a-SiO₂ slab with 4.1 surface OH per nm², GeH4 adsorbed, 1.45 nm² cell by rev-vdW-DF2//r2SCAN+rVV10 (remark: not checked against measurements; one patch of a glass that a learned potential made; the reference surface relaxed to a lower form; the slab has a lower form) → molecular adsorption energy (negative if bound) -0.29 eV